First-principles data

CdZrNi2In [Cmmm, orthorhombic], +1% strain applied along the [001] axis / DFT-r2SCAN / near-Fermi-level density of states (DOS, window half-width ≈ 0.2 eV) 0.568 states/eV per atom
NbSSe [P-3m1], on the lattice of MoSSe / PBE+D3(BJ) / elastic stiffness c33 47.33 GPa / elastic stiffness c44 8.29 GPa / Hill-averaged Poisson ratio 0.287
Li2FeCoP2 [P-4m2, tetragonal], -0.5% equibiaxial strain in (001) / CHGNet 0.3.0 (machine-learned potential) / strain energy per atom 0.191 meV/atom / average in-plane stress (σ_xx + σ_yy)/2 (tensile > 0) -0.478 GPa
HfZrTiSe6 [P3m1, trigonal] / MACE-MPA-0 (machine-learned potential) / shear modulus (VRH average) 39.57 GPa / VRH-averaged elastic modulus E 102.8 GPa / elastic stiffness c11 213.1 GPa / elastic stiffness c12 54.35 GPa / elastic stiffness c13 34.25 GPa / elastic stiffness c33 124.7 GPa
MoSi2-type Au2Al [I4/mmm] / rVV10 / computed band gap 0.00 eV [measured: Au2Al (phase not stated): band gap = 0 eV (metallic, no gap)]
Ag2CuSn [Pmm2, orthorhombic], at 5 GPa / DFT-PBE / lattice parameter a 4.641 angstrom / b-axis lattice constant 5.881 angstrom / c lattice constant 4.990 angstrom / volumetric mass density 9.704 g/cm^3 / average nearest-neighbor distance ⟨d_NN⟩ 2.834 angstrom / shortest Ag nearest-neighbour distance 2.816 angstrom
ordered Ga0.75In0.25N [I4/mmm, tetragonal] / DFT-PBEsol (remark: doubtful) / near-Fermi-level density of states (DOS, window half-width ≈ 0.2 eV) 0.031 states/eV per atom
dimanganese antimonide [P4/nmm, tetragonal], strained +4.5% in shear between [001] and [110] / revTPSS (remark: not the ground state) / total magnetic moment per atom 1.78 μB per atom [measured: unstrained Mn2Sb (Cu2Sb (C38) type, P4/nmm): saturation moment per atom = 0.624 μB (extrapolated to 0 K, magnetization)]
RuCo3NiSi10 [Cm, monoclinic], at 4 GPa / DFT-PBEsol (remark: doubtful: the cells may differ in a second way, such as a distortion that only some of them made, so their differences needn't come from the stated change) / near-Fermi-level density of states (DOS, window half-width ≈ 0.4 eV) 0.296 states/eV per atom
ZnSe [R3m], on the lattice of ZnS / DFT-PBEsol / average nearest-neighbor distance ⟨d_NN⟩ 2.318 angstrom / mean distance d_avg of the 4 nearest atoms from the Se site 2.320 angstrom
Zr2CN [C2/c, monoclinic] / DFT-PBE / volume per atom 12.6 Å^3/atom
NbW2TiSe8 [Pmm2] / rev-vdW-DF2 / near-Fermi-level density of states (DOS, window half-width ≈ 0.4 eV) 0.556 states/eV per atom